Simulation summary

[r²SCAN] orthorhombic VWTi2Si4 in Pmm2: mass density = 6.433 g/cm^3, nearest-neighbor distance averaged over all atoms = 2.567 angstrom, cell parameter a = 2.934 angstrom, lattice parameter b = 7.991 angstrom, cell parameter along the c axis = 4.875 angstrom, average distance from the V site to its 12 nearest neighbors = 2.707 angstrom
[r²SCAN] monoclinic InTaO4 (indium tantalate) in P21/c: mass density = 8.202 g/cm^3, nearest-neighbor distance averaged over all atoms = 1.956 angstrom, cell parameter a = 7.478 angstrom, lattice parameter b = 5.212 angstrom, cell parameter along the c axis = 7.615 angstrom, β angle of the conventional unit cell = 101.0 degrees
[r²SCAN] CaIn2GaAl in I-4m2: mass density = 4.993 g/cm^3, nearest-neighbor distance averaged over all atoms = 2.907 angstrom, cell parameter a = 4.557 angstrom, cell parameter along the c axis = 11.74 angstrom, average distance from the In site to its 5 nearest neighbors = 2.759 angstrom
[r²SCAN] monoclinic FrCs2I3F6 in C2/m: mass density = 4.917 g/cm^3, nearest-neighbor distance averaged over all atoms = 2.333 angstrom, cell parameter a = 14.18 angstrom, lattice parameter b = 6.105 angstrom, cell parameter along the c axis = 7.838 angstrom, β angle of the conventional unit cell = 101.7 degrees
[r²SCAN] orthorhombic InGa2N2Sb in Imm2: mass density = 5.818 g/cm^3, nearest-neighbor distance averaged over all atoms = 2.096 angstrom, average distance d_avg from Sb to the 4 nearest atoms = 2.955 angstrom
[r²SCAN] tetragonal AgCu in P4/nmm: mass density = 9.864 g/cm^3, nearest-neighbor distance averaged over all atoms = 2.591 angstrom, cell parameter a = 2.804 angstrom, cell parameter along the c axis = 7.343 angstrom, average distance from the Ag site to its 12 nearest neighbors = 2.818 angstrom [experiment: AgCu (amorphous): density = 9.75 g/cm³ (metallic glass)]
[HSE06] orthorhombic CsRb4I4Cl in Immm: mass density = 3.383 g/cm^3, nearest-neighbor distance averaged over all atoms = 3.631 angstrom, cell parameter a = 5.194 angstrom, lattice parameter b = 7.357 angstrom, cell parameter along the c axis = 26.15 angstrom, average distance d_avg from I to the 6 nearest atoms = 3.722 angstrom
[r²SCAN] orthorhombic Ti4CoPd in Cmmm: mass density = 6.564 g/cm^3, nearest-neighbor distance averaged over all atoms = 2.655 angstrom, cell parameter a = 4.301 angstrom, lattice parameter b = 9.787 angstrom, cell parameter along the c axis = 4.290 angstrom, average distance from the Co site to its 12 nearest neighbors = 2.784 angstrom
[r²SCAN] InGa5P6 in P31m: mass density = 4.260 g/cm^3, nearest-neighbor distance averaged over all atoms = 2.373 angstrom, cell parameter a = 6.747 angstrom, cell parameter along the c axis = 6.418 angstrom, average distance from the P site to its 4 nearest neighbors = 2.394 angstrom
[r²SCAN] Fr2NbSeI4Cl in I4mm: mass density = 5.044 g/cm^3, nearest-neighbor distance averaged over all atoms = 2.962 angstrom, cell parameter a = 8.168 angstrom, cell parameter along the c axis = 11.46 angstrom, average distance from Cl to the nearest atom = 2.538 angstrom, average distance from I to the nearest atom = 2.839 angstrom
[r²SCAN+D3(BJ)] BS in Fmm2: mass density = 2.583 g/cm^3, nearest-neighbor distance averaged over all atoms = 1.831 angstrom, cell parameter a = 3.030 angstrom, lattice parameter b = 13.88 angstrom, cell parameter along the c axis = 5.241 angstrom, average distance from the S site to its 3 nearest neighbors = 1.941 angstrom
[r²SCAN] monoclinic LaYSc2Au4Al4 in C2/m: mass density = 8.134 g/cm^3, nearest-neighbor distance averaged over all atoms = 2.754 angstrom, cell parameter a = 16.27 angstrom, lattice parameter b = 4.464 angstrom, cell parameter along the c axis = 7.758 angstrom, β angle of the conventional unit cell = 118.4 degrees
[r²SCAN] Ta2Tl in I4/mmm: mass density = 16.09 g/cm^3, nearest-neighbor distance averaged over all atoms = 2.875 angstrom, cell parameter a = 3.511 angstrom, cell parameter along the c axis = 9.481 angstrom, average distance from the Ta site to its 9 nearest neighbors = 2.924 angstrom
[r²SCAN] SrPdCu4 in F-43m: mass density = 8.065 g/cm^3, nearest-neighbor distance averaged over all atoms = 2.662 angstrom, cell parameter a = 7.173 angstrom, average distance from the Cu site to its 6 nearest neighbors = 2.536 angstrom
[r²SCAN] tetragonal In2SnTe in I-42d: mass density = 5.401 g/cm^3, nearest-neighbor distance averaged over all atoms = 2.838 angstrom, cell parameter a = 6.609 angstrom, cell parameter along the c axis = 13.40 angstrom, average distance from the Te site to its 4 nearest neighbors = 2.956 angstrom
[r²SCAN] monoclinic SnPbGe3Si3 in Pm: mass density = 5.228 g/cm^3, nearest-neighbor distance averaged over all atoms = 2.474 angstrom, cell parameter a = 5.874 angstrom, lattice parameter b = 4.121 angstrom, cell parameter along the c axis = 8.242 angstrom, β angle of the conventional unit cell = 90.24 degrees